ZnBe2S3 in Imm2, (312) surface
functional: DFT (r2SCAN)
surface energy: 0.62 J/m2

Sc₄MgAg₃ in Pmmm, orthorhombic
functional: DFT (r2SCAN)
net magnetic moment μ: 0.00 μB/atom